1. gas-phase reaction Si(iBu)(NMe2)3 → SiH(NMe2)3 + Me2C=CH2: ωB97M-V//PBE0-D3(BJ) (remark: not checked against measurements) ΔH(298 K) of reaction 110.1 kJ/mol, ΔG_rxn at 298 K and 1 bar 55 kJ/mol, ΔG_rxn at 500 K and 1 bar 16 kJ/mol, ΔG_rxn at 700 K and 1 bar -23 kJ/mol
2. the gas-phase reaction Al(C2H5)3 → AlH(C2H5)2 + C2H4: RPBE//PBE0-D3(BJ) (remark: the same calculation in ωB97M-V missed its lab check) enthalpy change for the reaction at 298 K 96.6 kJ/mol